DFT results

The reaction O-H* + AlMe2(OiPr) → O-AlMe2* + iPrOH (AlMe2(OiPr) = isopropoxodimethylaluminium) at a full inhibitor layer of bis(dimethylamino)dimethylsilane (bound by SiMe2(NMe2)2 + H* → SiC4H12N* + C2H7N; 2.1 per nm²), less one molecule per cell, on a-SiO₂ with a surface OH coverage of 4.1 per nm² (A = 1.45 nm², P = 10 Pa) was studied in transition-state theory on optB88-vdW//r2SCAN+rVV10 (remark: not checked against measurements; one patch of a glass that a learned potential made; the reference layer relaxed to a lower form; the slab has a lower form; with estimated vibrations), where its activation energy for reaction out of the adsorbed state from the Arrhenius equation at 250 °C equals 0.68 eV, its log10 k_fwd (k_fwd in s⁻¹, adsorbed reactant) at 250 °C equals 6.5, its decadic logarithm of the reverse reaction rate constant, k in s⁻¹, at 250 °C equals 5.6, its Arrhenius desorption energy E_des of the gaseous product, T = 250 °C equals 1.41 eV, its base-10 logarithm of the product desorption rate constant in s⁻¹ at 250 °C equals 3.4 and its log10 of the reactive sticking coefficient at 250 °C equals -0.1.